Computed values

We ran r2SCAN + spin-orbit coupling on monoclinic silver palladium bromide (Ag₃PdBr₇) (Cm, monoclinic) and found that its r2SCAN band gap with spin-orbit coupling is 0.22 eV. We ran r2SCAN + spin-orbit coupling on rhombohedral lithium yttrium neptunium oxide (Li₂YNpO₆) (R-3, rhombohedral) and found that its r2SCAN band gap with spin-orbit coupling is 1.15 eV.